crystal  symmetry  theory  result
tetragonal Nb4AlSb2  I4/mcm, No. 140  r²SCAN  first-neighbor distance r(Al–Al) 2.50 Å; shortest Nb–Al bond length 2.69 Å; shortest Nb–Sb bond length 2.86 Å
hexagonal LaCo3Sn2  P6_3/mmc, No. 194  r²SCAN  Re(ε) at 633 nm -1.4; optical dielectric constant (imaginary part, 633 nm) 13